Simulation summary

[DFT (PBEsol)] orthorhombic IrCoHfSi2 in Cmme, orthorhombic: net magnetization = 0.0 μ_B/atom
[DFT (r2SCAN)] monoclinic Al2CrLi3O6 in P21/c, monoclinic: net magnetization = 0.2 μ_B/atom